DD-PBE0 on HSE06 geometries run on zinc-blende GaAs (F-43m), O on As's site next to Se on As's site, charge +1, spin 1/2, about Cs symmetry, nucleus: Ga with 4 As at 2.44 to 2.46 Å, 4.09 Å from the atom with the most spin, mean of 2 alike (remark: this charge is never the stable one) finished: integrated spin magnetization in the atom's Voronoi volume = 0.025 electrons
r2SCAN run on Al₃Ru₂ (I4/mmm, no. 139), unsupported Ø 1.21 nm nanowire with [110] axial orientation, made, longitudinal transport at 300 K, one 37-atom Al₂₂Ru₁₅ unit per period, from projections onto atom-centered spheres (remark: magnetic here, unlike the bulk, perhaps spuriously; functionals differ widely on its moments) finished: ballistic conductance projected onto the under-coordinated atoms, normalised to the total = 90.0 %